| formula | space group | system | functional | remark | result |
|---|---|---|---|---|---|
| monoclinic InGaZnO<sub>4</sub> | P2/m | N<sub>O</sub>-Al<sub>Ga</sub> associate, Ga and Zn ordered in rows, charge +2, spin 1/2, on the O site with 2 Ga and 2 Zn at a mean 1.99 Å, about Cs symmetry, nucleus: In with 6 O at 2.13 to 2.23 Å, 3.02 Å from the atom with the most spin | r²SCAN on HSE06 geometries | the isotropic part lacks core polarization | isotropic hyperfine coupling constant a<sub>iso</sub> for ¹¹⁵In -31.9 MHz; b(¹¹⁵In) (A∥ = a + 2b) -0.83 MHz |
| dissociation of adsorbed AlH<sub>2</sub>(Me-amd) into adsorbed AlH<sub>2</sub> and adsorbed Me-amd on Al/Ni-terminated NiAl(110) | - | Me-amd: N,N'-dimethylacetamidinate | harmonic transition-state theory on rev-vdW-DF2 | this method missed its lab check on barriers | log10 of the forward rate constant in s⁻¹ at 200 °C 3.0; log10 of the forward rate constant in s⁻¹ at 300 °C 4.2; log10 of the forward rate constant in s⁻¹ at 400 °C 5.1; log10 of the reverse reaction rate per site in s⁻¹ at unit coverages and 300 °C 10.8; log10 of the reactive sticking probability at 300 °C 0.0 |
| GaN in the flat-layer P6_3/mmc-type hexagonal structure (planarity imposed), 25% of cation sites occupied by Sc | - | in-plane cell vectors of the wurtzite phase's (0001) plane scaled by -1% biaxial strain, one special quasi-random Ga<sub>36</sub>Sc<sub>12</sub>N<sub>48</sub> cell | HSE06 on r²SCAN+rVV10 geometries | this method missed its lab check | calculated E<sub>g</sub> (counting any defect levels) 3.35 eV |
| amorphous multicomponent oxide with In, Ga and Zn cations in a mole ratio of 10:1:1 | - | O atom (bonded to 3 In and 1 Zn; 3.53 Å from the defect) at interstitial H (charge -1; as H on metal; nearest metals In at 1.9 Å, In at 2.2 Å, In at 2.6 Å, In at 3.2 Å and In at 3.3 Å) | DFT (r2SCAN) | such values missed their lab check; a learned potential made the glass; usually not the lowest form at this charge | ¹⁷O NMR quadrupolar coupling parameter C_Q -2.82 MHz; η (EFG) 0.57 |
| Ru(0001) (bare) vs. AlN(0001) (top Al sites: 3/4 NH<sub>2</sub>, 1/4 NH<sub>3</sub>) | - | initial uptake of tricarbonyl(trimethylenemethane)ruthenium after the inhibitor butanal (100 Pa; a layer with a one-molecule gap in each cell wherever it stays), at 10 Pa precursor | transition-state theory on optB88-vdW//r²SCAN+rVV10 (no better than guessing on published processes) | r2SCAN+rVV10 missed its lab check on sticking probabilities; first steps on ideal surfaces, not a film's selectivity; this approach missed its lab check on selectivity; uptake on AlN is rough; uptake on Ru(0001) is rough | log10 of the relative uptake rate on Ru(0001) versus AlN at 150 °C 12.8; log10 of the relative uptake rate on Ru(0001) versus AlN at 250 °C 10.3; log10 of the relative uptake rate on Ru(0001) versus AlN at 350 °C 8.6 |
| slab model of the orthorhombic Pca21 HfO<sub>2</sub> (111) surface (free-standing, 5 cation layers) | - | c as the polar axis, 1 O removed from each side per 45 Å² cell, 2 F added for every O removed | r²SCAN+rVV10 | not checked against measurements; includes the effect of the field from its faces' net charge | half the slab's total excess 2D stress along the 7.11 Å lattice vector (tensile positive) 2.22 N/m; half the slab's total excess 2D stress perpendicular to the 7.11 Å lattice vector (tensile positive) 2.95 N/m; excess shear stress per face along the 7.11 Å cell edge (absolute value) 0.61 N/m |
| near-interface Ge dangling bond with two Si and one Ge back-bonds at SiO<sub>2</sub> on strain-relaxed Si<sub>0.5</sub>Ge<sub>0.5</sub>(001) | - | 1.4 Å into the Si0.5Ge0.5 from interface 1, total charge 0, reaction: Ge-H → bare Ge + H in a nearby bond | HISS + transition-state theory with a kT/h prefactor | one path at one site in one model; the same calculation in HSE06 missed its lab check | log10 of the forward rate constant (s⁻¹) from the ZPE-corrected barrier at 125 °C -17.7; log10 of the forward rate constant (s⁻¹) from the ZPE-corrected barrier at 400 °C -5.0; log10 k_−1 (k_−1 in s⁻¹, reverse step, ZPE-corrected) at 125 °C 5.0; log10 k_−1 (k_−1 in s⁻¹, reverse step, ZPE-corrected) at 400 °C 8.5 |
| gaseous MoF3Cl2 | - | name: dichlorotrifluoromolybdenum | binary-encounter-Bethe (BEB) theory on Hartree-Fock orbitals with an ωB97M-V threshold | not checked against measurements; its ionization threshold is unsure; Hartree-Fock's electronic state may differ from DFT's | total electron-impact ionization cross section at 12 eV 0.237 Å²; total electron-impact ionization cross section at 15 eV 0.855 Å²; total electron-impact ionization cross section at 20 eV 2.82 Å²; total electron-impact ionization cross section at 30 eV 6.59 Å²; total electron-impact ionization cross section at 50 eV 10.3 Å²; total electron-impact ionization cross section at 70 eV 11.5 Å² |
| wurtzite AlN | P6<sub>3</sub>mc | C<sub>N</sub> defect, charge +1, spin 1, about C1 symmetry, nucleus: Al with 3 N at 1.84 to 1.87 Å and 1 C at 2.04 Å, 2.04 Å from the atom with the most spin | r²SCAN on HSE06 geometries | - | ²⁷Al nuclear quadrupole coupling constant (NQCC) 9.10 MHz; N↑ − N↓ in the atom's Voronoi cell 0.046 electrons |
| [Ru(C<sub>2</sub>H<sub>6</sub>O<sub>7</sub>P<sub>2</sub>)(H<sub>2</sub>O)<sub>4</sub>]+ in water | - | octahedral, doublet, ligand bound by 2 phosphoryl O, protonated at alcohol O and phosphoryl O ×2; ligand, in any protonation state: 1-hydroxyethane-1,1-diphosphonate | ωB97M-V/SMD//B3LYP-D4 with 12 explicit outer waters | - | total IAO charge of the explicit outer hydration shell 0.60 e |
| oxygen interstitial (O_i) in a-In-Ga-Zn-O with In:Ga:Zn = 2:1:3 | - | at a site where it rests at charge 0 as a peroxide ion, with O bonded to In at 2.16 Å, In at 2.25 Å, In at 2.29 Å, and O bonded to Zn at 2.07 Å, Zn at 2.10 Å, Fermi level at the conduction band minimum, against ½O2 | DD-PBE0 | a learned potential made the glass; not checked against measurements, and a related check on crystals missed; one site in one model | defect formation energy, q = 0 0.99 eV |
| non-crystalline Al<sub>2</sub>O<sub>3</sub> with 7.2 surface OH groups per square nanometer | - | reaction C3H9OSi* + H2O → C3H10OSi + OH* at a full inhibitor layer of (dimethylamino)trimethylsilane (bound by SiMe3(NMe2) + H* → SiC3H9* + C2H7N; 2.7 per nm²), A = 1.11 nm² per cell | HSE06-D3(BJ)//r²SCAN+rVV10 | r2SCAN+rVV10 missed its lab check on layers' densities and losses; one patch of a glass that a learned potential made; other bonds change too; the slab has a lower form | E(adsorbed products) − E(separated reactants) -0.09 eV; reaction energy including product desorption, relative to the separated reactants 0.81 eV; energy required to desorb the gaseous product 0.90 eV |
| diamond cubic Si | Fd-3m | Co<sub>Si</sub> defect, charge 0, spin 1/2, about C3v symmetry, nucleus: Si with 4 Si at 2.34 to 2.36 Å, 3.91 Å from the atom with the most spin, mean of 3 alike | hybrid DFT (HSE06) | not fully relaxed; may be spin-contaminated; the isotropic part lacks core polarization | ²⁹Si a<sub>iso</sub> -19.5 MHz; ²⁹Si anisotropic HFCC A<sub>aniso</sub> (A∥ = A<sub>iso</sub> + 2A_aniso) -3.08 MHz |
| amorphous InGaO_x (In/Ga = 3/1) | - | O atom (bonded to 2 In and 1 Ga at 1.81 to 2.24 Å), quenched structure 2, no defects | HSE06 on r²SCAN geometries | such values missed their lab check; a learned potential made the glass | ¹⁷O NMR quadrupolar coupling parameter C_Q 4.20 MHz |
| aqueous cleavage of the Si-H bond of Si-H on the dimer of a nine-atom cage cut from Si(100) and capped with H (a cluster model of silicon) by F⁻ | - | with 3 extra explicit water molecules and 1 M etchant, via an associative route | ωB97M-V/C-PCM//B3LYP-D4 | this method missed its lab check | free energy of the pre-reaction complex with respect to the isolated reactants at 25 °C 38.9 kJ/mol; G<sub>rel</sub> of the 1st TS (Si–O formation with 2-fold H transfer, 25 °C, separated reactants as reference) 95.9 kJ/mol; Gibbs free energy at 25 °C of adduct intermediate Int1 referenced to the infinitely separated reactants 88.3 kJ/mol; Gibbs energy of the second transition state relative to the separated reactants (Si-F forms, Si-O breaks and 3 H transfers, 25 °C) 141.9 kJ/mol; relative Gibbs energy of the adduct INT2 (25 °C, separated reactants as zero) 44.2 kJ/mol; Gibbs energy of the third transition state relative to the separated reactants (Si-H breaks and H transfer, 25 °C) 136.9 kJ/mol |
| HfZrO4 | Pc | Pt on Hf's site, net spin 0 μB at charge -2 and 1 μB at charge -3, in a metastable form at charge -3 | hybrid DFT (HSE06) | one charge is never the lowest (negative U) | (-2/-3) CTL above the VBM 4.82 eV; (-2/-3) CTL below the CBM 0.80 eV |
| the 180° domain wall on (10-10) in wurtzite Al0.833Mg0.083Ti0.083N | - | the zigzag inversion boundary IDB*, one random arrangement of 216 sites | LDA on r²SCAN+rVV10 geometries | not checked against measurements | domain wall energy 231 mJ/m² |
| the Σ85 (760)[001] symmetric tilt grain boundary in fcc Rh | - | - | DFT (r2SCAN) | not checked against measurements; a lower structure may exist; may depend on the cell's size | W<sub>sep</sub> referenced to bulk-cut surfaces after relaxation 4.29 J m⁻² |
| gas-phase dissociative electron attachment e⁻ + Hf(NH2)(NMe2) → Hf(NMe2) + NH2⁻ | - | - | B2GP-PLYP-D3(BJ)//ωB97X-D3(BJ) | not checked against measurements | 0 K thermochemical threshold energy 3.82 eV |
| oxygen interstitial (O_i) in a-In-Ga-Zn-O with In:Ga:Zn = 2:1:2 | - | peroxide when q = 0, with d(O–Zn) = 1.94, 1.95 Å for one O, d(O–Ga) = 1.90 Å and d(O–Zn) = 2.10 Å for the other | hybrid DFT (HSE06) | a learned potential made the glass; not checked against measurements, and a related check on crystals missed; the RPA puts such levels lower in energy; one site in one model | (0/-2) CTL below the CBM 0.65 eV |
| gaseous RhHCl2⁺ | - | rearranged, cation of: dichlorohydridorhodium | ωB97M-V//ωB97X-D3(BJ) | - | 2S+1 (ground state) 4 |
| one Ta atom on free-standing monolayer 1H-MoTe2 with one Mo vacancy | - | - | rev-vdW-DF2 on r²SCAN+rVV10 geometries | the same calculation in r2SCAN+rVV10 missed its lab check | binding energy at the most stable site, relative to the free atom (positive = bound) 12.10 eV; energy at the penetration transition state, referenced to the free atom -4.77 eV; relative energy of the deepest site (zero: adatom on pristine sheet) -9.87 eV; energy of the penetration transition state referenced to the adatom on the pristine sheet -2.54 eV |
| glassy SiO<sub>2</sub> | - | one CO2 molecule, one amorphous cell, at its Si9O9 ring bottleneck, nearest atom 2.19 Å from the center in the gas-free matrix, minimum penetrant–matrix distance C–O 2.53 Å | transition-state theory on r²SCAN+rVV10 | not checked against measurements; a learned potential made the glass; uncertain by an order of magnitude or more; a real film may be far more permeable | base-10 logarithm of the gas permeability of that cell in mol/(m·s·Pa) at 200 °C in the dilute limit -23.4; base-10 logarithm of the gas permeability of that cell in mol/(m·s·Pa) at 400 °C in the dilute limit -21.1; base-10 logarithm of the gas permeability of that cell in mol/(m·s·Pa) at 900 °C in the dilute limit -18.6 |
| amorphous In-Ga-Zn oxide (In:Ga:Zn = 3:1:2) | - | In atom (neighbours O at 2.02, 2.07, 2.08, 2.22 and 2.33 Å; nearest metal Zn at 2.99 Å; 2.72 Å from the defect) at interstitial H (charge +1; as a hydroxyl; nearest metals In at 2.6 Å, In at 2.7 Å, In at 2.7 Å, Zn at 2.9 Å and Ga at 3.0 Å) | LAK ΔSCF on r²SCAN geometries | not checked against measurements; a learned potential made the glass; the structure isn't a minimum in HSE06; without the cell's charged background, about 0.2 eV higher per unit of positive charge | XPS chemical shift ΔE<sub>b</sub> of the In 3d level relative to its mean in the defect-free film 0.02 eV |